Calculated properties

When substitutional Os on the Fe site in orthorhombic PtIrFeV (Pmmm) (site fraction 1/8) is calculated with r2SCAN meta-GGA (remark: doubtful), the density of states within about 0.4 eV of the Fermi energy is 0.585 states/eV per atom, the spin polarization near the Fermi level is -49.04 %, the total spin moment per cell is 12.96 Bohr magnetons and the max. atomic spin moment ms is 3.163 Bohr magnetons.

We ran N12 on tetragonal AlLaO (P4/nmm) and found that its density of states within about 0.4 eV of the Fermi energy is 0.469 states/eV per atom.

We ran r2SCAN meta-GGA on substitutional vanadium on the Ta site in hexagonal Ni3Ta (P63/mmc) (site fraction 1/6) and found that its density of states within about 0.4 eV of the Fermi energy is 0.568 states/eV per atom.

When a neutral Ag antisite on the Al site (next to 5 Ag, 6 Al and 1 Cu) in monoclinic Al5Cu2Ag3 (Cm) (supercell size: 30 atoms) is calculated with HSE06 hybrid DFT, the density of states within about 0.4 eV of the Fermi energy is 0.202 states/eV per atom.

When substitutional Ir on the Al site in B2 AlCo (site fraction 1/16) is calculated with r²SCAN+rVV10, the density of states within about 0.4 eV of the Fermi energy is 0.592 states/eV per atom.

We ran HISS on Ge substituting for In in InTe (Fm-3m) (1 in 16) and found that its density of states within about 0.4 eV of the Fermi energy is 0.364 states/eV per atom.

We ran DFT (PBEsol) on hexagonal CdAl3Ti12P2 (P-6) and found that its density of states within about 0.4 eV of the Fermi energy is 1.058 states/eV per atom and its mixing energy relative to Ti6Cd2P and Ti6Al2P in the P-62m structure is 4.120 meV per atom.

When the (11-20) hexagonal TiPo surface (P63/mmc) (5.6 Å thick film) is calculated with r2SCAN meta-GGA, the density of states within about 0.4 eV of the Fermi energy is 0.998 states/eV per atom.